First-principles data

Zn2LaGeSb [P4/nmm, no. 129]; PET-OMat-S (machine-learned potential) (remark: without LO-TO splitting); highest zone-center phonon 189 cm-1